baddeleyite (ZrO2), Ag substituting for Zr, charge +2, spin 1/2, about C1 symmetry
functional: HSE
remark: a lower, rearranged state exists
net spin on all the Ag atoms: 0.00 electrons
net spin on all the O atoms: 1.04 electrons
net spin on all the Zr atoms: -0.03 electrons